According to r2SCAN, the (311) surface of NiGaCr4Se8 [F-43m] (ending in Se (out of 3 Se) over Se, Ga and 2 Cr and, on the other side, ending in Cr over 2 Se (out of 3 Se) and Cr) has an averaged surface energy E_surf of 0.62 J/m^2 and a mean tensile surface stress averaged over in-plane directions of -0.1 N/m.
According to r2SCAN, the type-I clathrate Ba4Si23 (100) surface (top layer Ba3Si6, then 2 Si and, on the other side, top layer 2 Si, then 4 Si) has an averaged surface energy E_surf of 0.56 J/m^2 and a mean tensile surface stress averaged over in-plane directions of 0.9 N/m.
According to r2SCAN, the Ni2Pd5 (001) surface [I4/mmm] (top layer Pd, then Pd, Pd, Pd and Ni and, on the other side, top layer Pd, then Ni) has an averaged surface energy E_surf of 1.67 J/m^2 and a mean tensile surface stress averaged over in-plane directions of 1.9 N/m.
At the r2SCAN level, the Sr4Fe3RuO12 (110) surface [P4/mmm] (top layer Fe3RuO8, then Sr4O4 and, on the other side, top layer Sr4O4, then Fe3RuO8) shows an averaged surface energy E_surf of 1.21 J/m^2 and a mean tensile surface stress averaged over in-plane directions of 2.6 N/m.
At the r2SCAN level, the inverse Heusler Fe2CoSi (111) surface (top layer half a layer of Fe, then Si and, on the other side, top layer half a layer of Fe, then Fe and Co) shows an averaged surface energy E_surf of 2.53 J/m^2 and a mean tensile surface stress averaged over in-plane directions of 1.9 N/m.
According to r2SCAN, the (111) surface of A15 Nb3Al [Pm-3n] (ending in 3 Nb over Al and, on the other side, ending in Al over 3 Nb) has an averaged surface energy E_surf of 2.18 J/m^2 and a mean tensile surface stress averaged over in-plane directions of 1.5 N/m.
According to r2SCAN, the huntite-type YGa3(BO3)4 (11-23) surface (top layer O (out of BO), then half a layer of B, Y, half a layer of O, O, O, half a layer of Ga, BO, 2 O, half a layer of O and Ga and, on the other side, top layer half a layer of O, then half a layer of Ga, B, 2 O, half a layer of O, O, half a layer of B, Ga, 2 O, 2 O, B (out of BO) and 2 Ga) has an averaged surface energy E_surf of 1.08 J/m^2, a position of filled surface states above the valence band edge of 0.75 eV, an E_CBM − E_SS (lowest unoccupied surface state) of 1.42 eV and a mean tensile surface stress averaged over in-plane directions of 1.5 N/m.
According to r2SCAN, the (10-11) surface of Hf4NbC5 [R-3m] (ending in Hf over C, Hf, C and Hf and, on the other side, ending in Hf over C, C and Nb) has an averaged surface energy E_surf of 3.88 J/m^2 and a mean tensile surface stress averaged over in-plane directions of -0.3 N/m.
At the r2SCAN level, the MnIr8 (100) surface [I4/mmm] (top layer MnIr2, then 3 Ir and, on the other side, top layer 3 Ir, then 3 Ir) shows an averaged surface energy E_surf of 2.91 J/m^2 and a mean tensile surface stress averaged over in-plane directions of 1.9 N/m.
According to r2SCAN, the MnFeB2 (111) surface [Amm2] (top layer B, then Mn and, on the other side, top layer B, then Fe) has an averaged surface energy E_surf of 2.30 J/m^2 and a mean tensile surface stress averaged over in-plane directions of 4.6 N/m.
According to r2SCAN, the Sr11Mg2Si10 (001) surface [C2/m] (top layer Mg, then Si and, on the other side, top layer Sr, then Sr and Si) has an averaged surface energy E_surf of 0.88 J/m^2 and a mean tensile surface stress averaged over in-plane directions of 0.5 N/m.
At the r2SCAN level, the Ca3YV4O12 (100) surface [Pm] (top layer 2 O, then O and, on the other side, top layer 2 O, then O, CaYV2, O, 2 O, 2 O and O) shows an averaged surface energy E_surf of 1.31 J/m^2 and a mean tensile surface stress averaged over in-plane directions of 0.2 N/m.
At the r2SCAN level, the HfIrSn (0001) surface [P-62m] (top layer Hf3Ir, then Ir2Sn3 and, on the other side, top layer Ir2Sn3, then Hf3Ir) shows an averaged surface energy E_surf of 1.83 J/m^2 and a mean tensile surface stress averaged over in-plane directions of 0.5 N/m.
At the r2SCAN level, the ErNi4Au (100) surface [F-43m] (top layer Au, then 2 Ni and, on the other side, top layer 2 Ni, then Er) shows an averaged surface energy E_surf of 2.07 J/m^2 and a mean tensile surface stress averaged over in-plane directions of 1.3 N/m.
At the r2SCAN level, the CeRh3B (110) surface [Pm-3m] (top layer CeRhB, then 2 Rh and, on the other side, top layer 2 Rh, then CeRhB) shows an averaged surface energy E_surf of 1.99 J/m^2 and a mean tensile surface stress averaged over in-plane directions of 1.3 N/m.
According to r2SCAN, the Cu2ZnGeSe2S2 (111) surface [Fmm2] (top layer half a layer of Zn, then S and, on the other side, top layer half a layer of Zn, then Se) has an averaged surface energy E_surf of 0.55 J/m^2 and a mean tensile surface stress averaged over in-plane directions of -0.2 N/m.